Calculated properties

Compound & Symmetry & System & Functional & Mass-weighted lattice relaxation ΔQ between the -1 and -2 charge states [amu^½ Å] & Maximum displacement of any atom between the q = -1 and q = -2 geometries [angstrom] \\
\hline
4H-SiC & P6$_3$mc, no. 186 & Ru interstitial, total spin moment of 1 μB in the -1 charge state and 0 μB in the -2 charge state & DD-r2SCAN & 2.91 & 0.32 \\